Simulation summary

With HSE06+D3(BJ), we obtain for Al₄Se₃SH₄ (P1) a highest zone-center phonon frequency of the computed cell of 4313 1/cm.